First-principles data

According to LAK on r²SCAN geometries, an O atom (bonded to 1 Ga and 3 Zn; 3.23 Å from the defect) at an O vacancy (charge +2; the missing O was bonded to 2 In and 2 Zn; nearest metals In at 2.2 Å, In at 2.4 Å, Zn at 2.7 Å, Zn at 2.9 Å and Zn at 3.1 Å) in amorphous InGaZnO4 (cooled at 270 K/ps) (remark: such values missed their lab check; a learned potential made the glass) has a C_Q(¹⁷O) of 2.52 MHz.